DFT results

At the PBE level, Ba2Pt (Pnnm) shows a density of 5.92 g/cm3, a formation energy ΔE_cp relative to the most competing phases of -49 meV per atom, a crystal binding energy relative to isolated atoms of 3.77 eV/atom and a density of states at the Fermi level of 0.37 per eV per atom.
At the r2SCAN level, Ba2H2Te (P-3m1) shows a density of 4.40 g/cm3, a formation energy ΔE_cp relative to the most competing phases of 61 meV per atom and a crystal binding energy relative to isolated atoms of 3.37 eV/atom.